| formula | symmetry | case | measured | theory | result |
|---|---|---|---|---|---|
| WSb2O8 | Pc | - | - | r2SCAN+rVV10 | formation energy -1.8 eV per atom |
| Be₂AuAlO₄ | P-3m1, no. 164 | - | - | DFT-r2SCAN | volume 9 Å³ per atom |
| A15 Nb3Os | Pm-3n | - | - | DFT-r2SCAN | formation energy -0.3 eV per atom |
| Rh₃Bi₂S₂ | R-3m, no. 166 | - | - | DFT-r2SCAN | density 9.72 g/cm³; energy above competing phases 56 meV/atom; cohesive energy 4.21 eV/atom; states at Fermi level 0.47 per eV per atom |
| Bi2Ti2O7 | Cc | - | Bi2Ti2O7 (Fd-3m): static permittivity = 104 | r2SCANh | static dielectric constant 96 |
| CsInAs₄ | C2, no. 5 | temperature: 600, bands: hse06, carriers: electrons, doping: 19 | - | strained cells' levels (r2SCAN, without spin-orbit coupling) | electrons' deformation potential 2.1 eV |
| PtAuTe4 | P-3m1 | - | - | r2SCAN+rVV10 | lowest plasma frequency of any direction 3.40 eV; highest plasma frequency of any direction 4.53 eV; plasma frequency along a 4.53 eV; plasma frequency along b 4.53 eV; plasma frequency along c 3.40 eV; root-mean-square Fermi velocity 5.90 10⁵ m/s |
| Ba₃CeSe₇ | Imm2, no. 44 | - | - | phonons at Γ and the response to a field (r2SCAN+rVV10) | static permittivity, as AMSET was given it 14.3; polar phonon's effective energy 20 meV |